* monoclinic Bi2NaNbO6 (0 1 0) surface (P21/c), 6.0 Å thick: HSE06 calculated E_g 3.99 eV
* cubic Cr3Sn (Pm-3n): HSE06 calculated E_g 0.00 eV